Simulation summary

formula & space group & case & method & remark & result \\
\hline
ordered TiSi0.625Ge0.375 & Pm & +1% biaxial strain in the (001) plane & MACE-MPA-0 (machine-learned potential) & - & energy relative to the unstrained cell 0.723 meV/atom; mean in-plane stress, positive in tension 0.762 GPa \\
Fe5Ni3 & C222 & +2% biaxial strain in the (001) plane & EAM (force field) & doubtful: it relaxed to a cell whose proportions differ from the given one's by over 8% & energy relative to the unstrained cell 14.12 meV/atom; mean in-plane stress, positive in tension 9.507 GPa \\
Na3Cl2Br & I4/mmm & +3% biaxial strain in the (110) plane, other dimensions held & DFT (PBEsol) & - & energy relative to the unstrained cell 5.814 meV/atom; mean in-plane stress, positive in tension 1.543 GPa \\
W2MoO9 & Cmmm & +2% uniaxial strain along [100], other dimensions held & PET-OMat-S (machine-learned potential) & - & energy relative to the unstrained cell 6.723 meV/atom; uniaxial stress, positive in tension 6.835 GPa \\
ordered Ge0.4Si0.6 & Cm & -1% biaxial strain in the (010) plane & GFN1-xTB (tight binding) & - & energy relative to the unstrained cell 2.202 meV/atom; mean in-plane stress, positive in tension -1.564 GPa \\
ordered Sn1.5Ge0.5C & I-4m2 & +1.5% uniaxial strain along [110] & RPBE & - & energy relative to the unstrained cell 1.274 meV/atom; uniaxial stress, positive in tension 1.431 GPa \\
Hg2SeS & P-4m2 & -2.4% biaxial strain in the (100) plane & SevenNet-l3i5 (machine-learned potential) & - & energy relative to the unstrained cell 6.777 meV/atom; mean in-plane stress, positive in tension -1.567 GPa \\
NiPt & P2 & -0.8% uniaxial strain along [001] & MEAM (force field) & - & energy relative to the unstrained cell 0.572 meV/atom; uniaxial stress, positive in tension -1.752 GPa \\
ordered InTe0.5Se0.5 & - & free-standing 2D crystal, +2.25% biaxial strain in its plane & r2SCAN meta-GGA & - & energy relative to the unstrained cell 7.530 meV/atom; mean in-plane stress, positive in tension 1.342 N/m \\
Hf4CoCu & C2/m & -1.5% uniaxial strain along [010] & MACE-MPA-0 (machine-learned potential) & - & energy relative to the unstrained cell 1.943 meV/atom; uniaxial stress, positive in tension -2.272 GPa \\
GdCoNi4 & Cmmm & +1.5% uniaxial strain along [100] & PET-OMat-S (machine-learned potential) & - & energy relative to the unstrained cell 1.458 meV/atom; uniaxial stress, positive in tension 2.264 GPa \\
In2NAs & R3m & +0.5% biaxial strain in the (11-20) plane & SevenNet-l3i5 (machine-learned potential) & - & energy relative to the unstrained cell 0.340 meV/atom; mean in-plane stress, positive in tension 0.505 GPa \\
PtNi3Al4 & P4/mmm & +2.4% biaxial strain in the (001) plane & r2SCAN meta-GGA & doubtful: it includes the strain energy of another functional's geometry & energy relative to the unstrained cell 7.053 meV/atom \\
ordered Mg0.5Zn0.5O & R-3m & +1.5% uniaxial strain along [0001] & rigid-ion Morse (force field) & - & energy relative to the unstrained cell 1.840 meV/atom; uniaxial stress, positive in tension 4.269 GPa \\
W2MoSi6 & C222 & -1.5% uniaxial strain along [001], other dimensions held & MACE-MPA-0 (machine-learned potential) & - & energy relative to the unstrained cell 5.116 meV/atom; uniaxial stress, positive in tension -8.330 GPa \\
Ge11C & P3m1 & +1.6% biaxial strain in the (0001) plane, other dimensions held & PET-OMat-S (machine-learned potential) & - & energy relative to the unstrained cell 5.299 meV/atom; mean in-plane stress, positive in tension 2.327 GPa \\
Na2TaNbO6 & Fm-3m & +1% uniaxial strain along [110] & r2SCAN meta-GGA & - & energy relative to the unstrained cell 0.873 meV/atom; uniaxial stress, positive in tension 2.454 GPa \\
ordered Hf0.25Ti0.75O2 & C2/m & -1.5% uniaxial strain along [010] & PET-MAD-S 1.6 (machine-learned potential) & - & energy relative to the unstrained cell 2.967 meV/atom; uniaxial stress, positive in tension -5.831 GPa \\
In2SSe2 & P-3m1 & +2% biaxial strain in the (0001) plane & PBE+D3(BJ) & - & energy relative to the unstrained cell 6.687 meV/atom; mean in-plane stress, positive in tension 2.143 GPa \\
TiO2 (anatase) & - & +1% uniaxial strain along [110], other dimensions held & Buckingham (force field) & - & energy relative to the unstrained cell 1.062 meV/atom; uniaxial stress, positive in tension 3.006 GPa \\
perite (PbBiO2Cl) & - & -1% biaxial strain in the (100) plane & PET-OMat-S+D3(BJ) (machine-learned potential) & - & energy relative to the unstrained cell 1.449 meV/atom; mean in-plane stress, positive in tension -1.203 GPa \\
ScBi2GaO6 & R-3 & -1% biaxial strain in the (0001) plane & DFT (PBEsol) & - & energy relative to the unstrained cell 2.736 meV/atom; mean in-plane stress, positive in tension -3.328 GPa \\
TaWMo & Fmm2 & -1.5% uniaxial strain along [100] & PET-OMat-S (machine-learned potential) & - & energy relative to the unstrained cell 3.479 meV/atom; uniaxial stress, positive in tension -4.490 GPa \\
HfTi4Se10 & P-3m1 & -1.6% biaxial strain in the (0001) plane & PBE+D3(BJ) & - & energy relative to the unstrained cell 5.328 meV/atom; mean in-plane stress, positive in tension -2.211 GPa \\